δ-SnAu [P6$_{3}$/mmc], Cu$_{Au}$, Cu doping level: 12.5% | LDA | lattice constant a: 4.276 Å | lattice constant c: 5.430 Å | mean distance from the doped site to its 8 nearest neighbours: 2.720 Å | change in volume per atom: -2.381 %
phosphorus, Ge$_{P}$ in a sheet, 1 out of 32 | MS2 | ionization energy: 6.04 eV
MnS [R-3m] | LAK | calculated widest gap near the Fermi level: 1.992 eV | calculated gap between filled and empty levels: 1.992 eV
L10 ZnNi [P4/mmm], Ni$_{Zn}^{×}$, biaxially strained by +3% in the (001) plane, supercell of 32 atoms, zinc-rich | GGA-PBE | formation energy: 1.06 eV
(001)-oriented AgLi surface [I4$_{1}$/amd], 6.0 Å thick layer | PBE+D4 (remark: doubtful: it includes the strain energy of another functional's geometry) | surface energy: 0.91 J/m2
(110)-oriented fct PtCo surface, 7.5 Å thick layer | GGA-PBEsol | net magnetic moment: 1.17 μB/atom
(11$\bar{2}$0)-oriented AlCoTi$_{4}$N$_{2}$ surface [P$\bar{6}$m2], 7.3 Å thick layer | GGA-PBEsol | surface energy: 2.31 J/m2
MoTaSe$_{4}$ [P$\bar{6}$m2], W$_{Mo}$, (0001)-oriented, in-plane biaxial strain of -0.75%, 1 of 4 sites doped | r²SCAN+rVV10 (remark: doubtful: it includes the strain energy of another functional's geometry) | substitution energy: 0.42 eV
ordered In$_{0.5}$Ga$_{0.5}$AlO$_{3}$ [R3] | r²SCAN | calculated widest gap near the Fermi level: 3.642 eV | calculated gap between filled and empty levels: 3.642 eV
(110)-oriented lithium hydride surface [Fm$\bar{3}$m], 12.6 Å thick layer | GGA-PBE | ionization energy: 4.32 eV
GeSi2N4 [P21/m], Ce substituting for Si (site 1 of 2), 1 in 8 | LAK (remark: doubtful: it includes the strain energy of another functional's geometry) | substitution energy: 2.79 eV
W3MoS4Te3Se [Pm] | LDA (remark: doubtful: it includes the strain energy of another functional's geometry) | formation energy: -0.64 eV/atom